r2SCAN meta-GGA predicts that BaThSc2IrGeN in P4/nmm has a B0 of 58 GPa.
r²SCAN+U gives nickel(II) tellurite in Pnma a net magnetization of 0.00 μB/atom.
HSE06 hybrid DFT gives KMgTeCl in P21/c a computed direct band gap of 3.74 eV and a computed SOC-corrected band gap of 3.52 eV.
r²SCAN+U predicts that ZnNi12O6(OH)10F4 in C2/m (remark: the magnetic order is undecided) has a net magnetization of 0.19 μB/atom.
r2SCAN meta-GGA predicts that the ordered TiGe0.125Si0.875(11-1) surface in P-1 has a surface energy γ of 1.90 J m-2.
the study of a defect (r²SCAN, against HSE06's band edges, with one trapped carrier's self-interaction removed) gives Li on Be's site in Be2GaPN4 in I-4 an impurity formation energy for a Fermi level at the center of the band gap of 0.56 eV.
r2SCAN meta-GGA gives LiAu14Zn10In3 in R3 a formation enthalpy of -0.24 eV/atom.
r²SCAN+rVV10 predicts that Na2BaO2 in P-3m1 has a B0 of 65 GPa.
r2SCAN meta-GGA predicts that the GaTa3Se6(0001) surface in P6_322 (slab: large) has an OH adsorption energy (r2SCAN) of 0.00 eV.
r2SCAN meta-GGA predicts that Zn32SiTe31 in P-4m2 has a formation enthalpy of -0.51 eV/atom.
r²SCAN, harmonic gives CsSc4Se6 in P2/m a softest optical mode frequency at the Γ point (r2SCAN, negative for an unstable mode) of 37 cm-1, a maximum Γ-point phonon frequency ω_max (r²SCAN, no non-analytic term correction) of 293 cm-1, a lowest cell-doubling phonon frequency (r2SCAN, negative if imaginary) of 16 cm-1, a largest imaginary phonon frequency (r2SCAN, given as negative, 0 if none) of 0 cm-1, an ω_max (r2SCAN) of 293 cm-1 and a mean vibrational frequency from the r²SCAN functional of 149 cm-1.
r2SCAN meta-GGA gives ZnAl12 in P63/m a cell volume per atom of 15.9 Å³ per atom.
RPBE predicts that the (111) surface of Ni3Si in Pm-3m has a nitrogen adsorption energy calculated with the RPBE functional of 0.51 eV, an oxygen adsorption energy calculated with the RPBE functional of 0.22 eV and a RPBE adsorption energy difference E_ads(N) − E_ads(O) of 0.29 eV.
r2SCAN meta-GGA predicts that Sn4NbO6 in P21212 has a formation enthalpy of -1.73 eV/atom.
HSE06 hybrid DFT gives Ca4CuB3N6 in Im-3m a computed energy gap of 2.08 eV.
r2SCAN meta-GGA gives the Ca6HfO8(102) surface in Fmmm a VBM depth below vacuum of 4.47 eV.
r2SCAN meta-GGA predicts that Cs8LaIr7O24 in R-3m has a density ρ of 6.88 g/cm3, an energy relative to competing phases of -16 meV/atom and an E_coh per atom of 4.56 eV/atom.
r2SCAN meta-GGA gives Y2NiSi3 in Fddd a B0 of 112 GPa.
r²SCAN+rVV10 gives Bi8InSe12 in P-3m1 a B0 of 30 GPa.
HSE06 hybrid DFT predicts that NaSr4SnSe4 in I-4 has a computed energy gap of 1.72 eV.
r²SCAN+rVV10 gives Cd4ZnBe3S8 in P1 a cell volume per atom of 19.6 Å³ per atom.
r2SCAN meta-GGA predicts that RuCuGe2 in Pmn2_1 has a density ρ of 8.75 g/cm3, an energy relative to competing phases of 124 meV/atom, an E_coh per atom of 4.57 eV/atom and a Fermi-level density of states of 0.45 per eV per atom.
rev-vdW-DF2 gives TiTaSe4 in P2/m a cell volume per atom of 21.8 Å³ per atom.
r²SCAN+rVV10 predicts that the FrPaO3(110) surface in Pm-3m has a surface energy γ of 0.94 J m-2.